First-principles data

We ran HSEsol on ordered Si<sub>0.5</sub>Sn<sub>0.5</sub> [#15] and found that its highest Gamma-point phonon wavenumber of the calculated cell is 492.3 cm^-1.